{"formula": "Ba3In2Sn4", "sg": "C2/m", "xc": "r2SCAN", "absorption of a small sphere in water (400 to 700 nm) [μm²/μm³]": 11, "absorption of a small sphere in water (700 to 1350 nm) [μm²/μm³]": 3.7}
{"formula": "potassium cobalt formate (KCo(HCO₂)₃)", "sg": "P6₃22", "xc": "r2SCAN+U", "electrons per atom (filled shells, K 3p)": 6.0, "band centre from the valence band top (filled shells, K 3p) [eV]": -11.96, "electrons per atom (filled shells, Co 3d)": 7.2, "band centre from the valence band top (filled shells, Co 3d) [eV]": -2.00, "electrons per atom (filled shells, H 1s)": 0.8, "band centre from the valence band top (filled shells, H 1s) [eV]": -5.95}